| crystal | space group | case | method | distance from Cl to B (the 2 nearest B) [Å] | distance from Cl to B (the 3rd to 4th nearest B) [Å] |
|---|---|---|---|---|---|
| cubic BAs | F-43m | Cl on As's site, charge +2 | r²SCAN | 2.18 | 2.44 |